Na2Si2O5 [P21/c], interstitial Na by r²SCAN -> binding energy of an extra sodium atom to the host lattice -1.49 eV, insertion voltage V_ins (one Na atom added) -1.49 V, volume change on inserting one Na atom 19.3 Å³, Δμ_tot of the cell upon incorporation of a single Na atom 0.00 Bohr magnetons, onset potential for sodium insertion -1.49 V
Sr3NaSbO6 [R-3c], sodium self-interstitial by BEEF-vdW -> binding energy of an extra sodium atom to the host lattice -2.28 eV, insertion voltage V_ins (one Na atom added) -2.28 V, volume change on inserting one Na atom 16.4 Å³, Δμ_tot of the cell upon incorporation of a single Na atom 0.00 Bohr magnetons, onset potential for sodium insertion -2.28 V